GGA-PBEsol predicts that the band of the Hf-O stretch of OH bonded to Hf and Ru (one mode per cell) at the reacting site after the step O-H* + Ru(EtCp)(dmpd) → O-Ru(EtCp)* + Hdmpd (dmpd = 2,4-dimethylpentadienyl) on hydroxylated (-111)-oriented monoclinic HfO2 surface with 2.3 × 10¹⁴ terminal and 2.3 × 10¹⁴ bridging OH per cm² (simulation cell of 1.3 nm²) (remark: such values missed their lab check in r2SCAN+rVV10; the product may have lower forms) has a harmonic wavenumber of 510 cm-1.